DFT results

[rev-vdW-DF2] adsorbed CH₃C(C)O on Ir(111): d_min(C–Ir), adsorbate C to surface Ir = 2.02 angstrom, longest C-C bond length in the adsorbate = 1.51 angstrom, r(C–H) within the adsorbate = 1.10 angstrom, r(C–O) within the adsorbate = 1.22 angstrom